Within r2SCAN meta-GGA, NiBeSi in F$\bar{4}$3m is found to have a formation enthalpy of -0.24 eV atom⁻¹.
Within HSE06 hybrid DFT, ZnInAl3As4Se in R3m is found to have a formation enthalpy of -0.59 eV atom⁻¹.
Within r2SCAN meta-GGA, Cd$_{2}$SnP$_{2}$Se in I$\bar{4}$m2 is found to have a formation enthalpy of -0.35 eV atom⁻¹.
HgGa$_{2}$SiP$_{4}$ in I$\bar{4}$ was studied in HSE06 hybrid DFT, where its formation enthalpy equals -0.30 eV atom⁻¹.
Within r2SCAN meta-GGA, V$_{6}$Bi in P4/nmm is found to have a formation enthalpy of 0.03 eV atom⁻¹.
Within HSE06 hybrid DFT, ZnSn$_{2}$O$_{5}$ in Cmcm is found to have a formation enthalpy of -1.58 eV atom⁻¹.
Ti3Os3Si2P in P-62m was studied in r2SCAN+rVV10, where its formation enthalpy equals -0.80 eV atom⁻¹.
Y$_{5}$Bi$_{4}$S in R$\bar{3}$m was studied in DFT (PBEsol), where its formation enthalpy equals -1.16 eV atom⁻¹.
Within r2SCAN0, HgSi2O5 in P21/c is found to have a formation enthalpy of -2.39 eV atom⁻¹.
Within DFT (PBEsol), Sc2TlC in P63/mmc is found to have a formation enthalpy of -0.57 eV atom⁻¹.
ZnAlSbTe in R3m was studied in r2SCAN meta-GGA, where its formation enthalpy equals -0.41 eV atom⁻¹.
LiNiCr(PO4)2 in Pmn21 was studied in r2SCAN+U, where its formation enthalpy equals -2.34 eV atom⁻¹.